DFT results

* α-MnMoO4-type chromium orthovanadate: r2SCAN with the gap of HSE06, with independent particles k (film, λ = 365 nm) 0.00, film refractive index at 365 nm 2.66